| Compound | System | Method | Remark | Isotropic ¹¹B hyperfine coupling a [MHz] | Axial ¹¹B hyperfine coupling b (A∥ = a + 2b) [MHz] |
|---|---|---|---|---|---|
| hexagonal boron nitride | B$_\text{N}$–V$_\text{N}$ center, at the measured lattice, charge 0, spin 1/2, about Cs symmetry, nucleus: B with 2 N at 1.44 to 1.47 Å and 1 B at 1.63 Å, 1.63 Å from the atom with the most spin | r²SCAN on HSE06 geometries | in a test radical the isotropic part was over 25% off the all-electron value | -12.5 | 3.10 |